## alpha-quartz SiO2 (P3221), P on Si's site next to S on O's site, charge -1, atom: S with 1 Si at 2.01 Å, part of the defect
r2SCAN ΔSCF results
remark: such values missed their lab check, which had only other elements
S 2p core-level shift with respect to S_O in the 0 charge state: -3.04 eV
S 2p initial-state CLS vs. S_O (q = 0): -2.64 eV
S 2p XPS shift due to final-state effects (referenced to sulfur substituting for oxygen in the 0 charge state): -0.40 eV

## diamond cubic Si (Fd-3m), S on Si's site, charge +2, atom: S with 4 Si at 2.43 Å, part of the defect
r2SCAN ΔSCF results
remark: such values missed their lab check, which had only other elements; one k-point can split like atoms by about 0.3 eV; less sure, as charge may have moved towards the hole
S 2p core-level shift with respect to S_Si in the 0 charge state: 1.43 eV
S 2p XPS shift due to final-state effects (referenced to sulfur substituting for silicon in the 0 charge state): 0.12 eV